Crystal & Symmetry & Case & Theory & Remark & Result & measured \\
\hline
tetragonal In2Ba3O5Se & P4/mmm, tetragonal & - & HSE & - & theoretical minimum direct band gap 1.47 eV & - \\
Pb2Sn(PO4)2 & C2/c & - & r²SCAN & - & maximum eigenvalue of the hole effective-mass tensor 5.43 m_e; energy separation between the highest and second-highest valence bands at the VBM k-point 0.44 eV; minimum CB to CB+1 separation ΔE_min around the CBM 0.62 eV; smallest separation ΔE_min to the next band for near-edge hole states 0.01 eV; splitting between the spin-up and spin-down conduction band minima 0.00 eV; splitting between the spin-up and spin-down valence band maxima 0.00 eV & - \\
Mg2Cd2Se3Te grown cation layer first on In2PAs strained by −0.3%, with As–Be pairs incorporated & - & - & HSE06 with PBE spin-orbit shift and PBE potential alignment & positive if it keeps its carrier in the second material & valence band edge offset 1.10 eV; offset between the conduction band minima 0.108 eV & - \\
monoclinic Pb2TlF7 & C2/m, monoclinic & - & r2SCAN+rVV10 & - & atomic volume 15.5 Å³/atom & - \\
ThPtGaGe2 & I4mm & (100) surface & r2SCAN+rVV10 & - & γ_surf 1.09 J m⁻² & - \\
PtCdSi & P4/nmm & - & r²SCAN & - & theoretical bandgap energy 0.00 eV & - \\
tetragonal copper(I) perrhenate (CuReO4) & I-4, tetragonal & (103) surface & r2SCAN+rVV10 & perhaps lowered by a distortion & γ_surf 0.50 J m⁻² & - \\
4H-tin diselenide & - & - & optB86b-vdW & - & theoretical density 5.85 g cm⁻³ & SnSe2 (trigonal, P-3m1): density 6.01 g/cm³ \\
tetragonal GaPdNa & P4/nmm, tetragonal & - & r2SCAN+rVV10 & - & atomic volume 19.9 Å³/atom & - \\
B-doped Si (1×10¹³ cm⁻³) under −0.31% strain & - & - & VASP (PBEsol) & the next with an even envelope & energy gap to the next level 12.1 meV & - \\
orthorhombic cadmium selenate (CdSeO4) & Pmn21, orthorhombic & - & r²SCAN & - & formation enthalpy -0.98 eV per atom & CdSeO4 (phase not stated): formation enthalpy -633 kJ/mol, or -1.093 eV/atom (single crystal, 298 K) \\
monoclinic DyNa2Cl5 & P21/c, monoclinic & - & r2SCAN+rVV10 & - & atomic volume 26.4 Å³/atom & - \\
orthorhombic Ru3Ni3ScP4 & Amm2, orthorhombic & - & GGA-PBEsol & - & magnetization M 0.00 Bohr magnetons per atom & - \\
Si: the Si(001) surface with 1 C, 1 O and 1 H added, structure 6e43fd & - & - & our DFT code (PBEsol) & - & relative energy (starting structure = 0) -1.44 eV & - \\
orthorhombic V2PtZnO8 & Pmma, orthorhombic & N_O & r²SCAN & - & room-temperature spectral width of the acceptor emission 0.48 eV; Huang–Rhys parameter S of the defect center 5.5 & - \\
GaAs doped to 10^20.7 cm⁻³ with zinc, grown at 1000 °C in 10^−1 bar of hydrogen with the anion chemical potential a fraction 0.69 of the way from the anion-poor to the anion-rich limit, and subsequently annealed at 550 °C & - & - & our DFT code (r2SCAN) & in holes, at the solubility limit & log₁₀(doping limit/cm⁻³) 20.83 & - \\
ScGa3N4 & P3m1 & - & HSE & - & theoretical minimum direct band gap 3.32 eV; theoretical density 5.56 g cm⁻³ & - \\
hexagonal RuScP(11-21) slab & P-62m, hexagonal & - & RPBE & - & RPBE ΔE_ads(*N) -0.35 eV & - \\
hexagonal CuNaTe & P63/mmc, hexagonal & - & the study of doping limits (r2SCAN+rVV10, against HSE06's band edges) & - & p-type doping limit above the VBM -1.06 eV; n-type dopability limit below the conduction-band minimum (CBM) 1.47 eV & - \\
rutile-type rhodium dioxide & - & - & r²SCAN & - & atomic volume 10.4 Å³/atom & - \\
hexagonal Al5Y2C5 & P-6m2, hexagonal & He_i & r²SCAN & - & binding energy (BE) of one additional He atom -1.06 eV; ΔV on adding one He atom 3.6 Å³; net cell magnetic moment change ΔM for one added He atom 0.00 μB & - \\
hexagonal Mo2ZrPbS6 & P63/mcm, hexagonal & - & a learned potential, on slabs that it relaxed and DFT didn't & - & Wulff-averaged surface energy from slabs optimized by a machine learning interatomic potential without DFT relaxation 0.73 J m⁻²; Wulff area fraction of the main facet family from slabs relaxed with a machine-learning potential but not with DFT 55 %; Wulff shape flatness (MLIP-relaxed slabs, no DFT relaxation) 3.05; elongation of the Wulff polyhedron based on surface slabs relaxed by a machine-learned force field instead of DFT 1; ECS sphericity from MLFF-relaxed slabs without DFT relaxation 0.77 & - \\
Fe2SbTe3 & Pm & - & r²SCAN & - & formation enthalpy -0.03 eV per atom & - \\
monoclinic chromium(II) chloride (CrCl2) & C2/m, monoclinic & - & HSE06+D3 & - & magnetization M 0.00 Bohr magnetons per atom & - \\
GaP containing 10^16.95 Mg atoms/cm³, grown at 850 °C and anion richness 0.7 (0 = anion-poor, 1 = anion-rich) & - & - & VASP (PBEsol) & - & log10 of the free hole concentration p in cm⁻³ 16.93; acceptor depth 0.0392 eV; base-10 logarithm of the compensating charge per cubic centimeter 13.56; supersaturation of the dopant -0.656 eV & - \\
triclinic Nb2Rb8O9 & P-1, triclinic & - & r²SCAN & - & formation enthalpy -2.15 eV per atom & - \\
LiMnO2 & Pmmn & neutral O vacancy, O-rich & r2SCAN+U & - & formation energy E_f 4.10 eV & - \\
Na2MgPb & P63/mmc & (0001) surface & r²SCAN & - & γ_surf 0.24 J m⁻² & - \\
cubic Hg3S2F2 & I213, cubic & - & HSE & - & theoretical bandgap energy 3.25 eV & - \\
trigonal GaV3B5 & P-3m1, trigonal & - & r2SCAN, for its lowest face & - & E_surf 1.26 J m⁻²; electron work function 4.21 eV & - \\
PbSiO3 & Pnma & - & HSE & - & theoretical bandgap energy 4.55 eV & - \\
orthorhombic PtBa & Cmcm, orthorhombic & - & r2SCAN+rVV10 & - & theoretical density 9.56 g cm⁻³; E_compound − E_competing phases 44 meV atom⁻¹; cohesive energy Ec 4.98 eV per atom; electronic DOS g(EF) 0.09 per eV per atom & - \\